According to r²SCAN+rVV10, AgBi2GaO5 (P-1) has a ΔE_f of -1.3 eV/atom.
According to r2SCAN, bismuth oxyfluoride (BiOF) (P4_2/m, tetragonal) has a magnetic moment per atom of 0.0 μB per atom.
At the derived from DFT (r²SCAN) level, RbSrSi2NH6F22 (P1, triclinic) shows an energy gap E_g of the r²SCAN calculation used as input to G₀W₀ of 4.62 eV.
According to r²SCAN+U, SrTiO2 (C2/m) has a ΔE_f of -2.9 eV/atom.
According to r²SCAN+rVV10, AgHf2Se4 (P63/mmc) has a ΔE_f of -1.2 eV/atom.
According to r²SCAN+U, SrTi3O4 (Immm, orthorhombic) has a ΔE_f of -2.7 eV/atom.
At the r2SCAN level, K5SiN3 (P-4m2, tetragonal) (remark: the magnetic order is undecided) shows a largest atomic magnetic moment of 0.18 μ_B, a J_s of 0.01 T, an absolute spin polarisation at the Fermi level of 19 % and an energy gain of the FM state over the most stable alternative spin configuration of 2 meV per magnetic atom.
According to r²SCAN+U, ZnV5(PO4)4 (C2/m) has a calculated minimum direct band gap of 2.54 eV.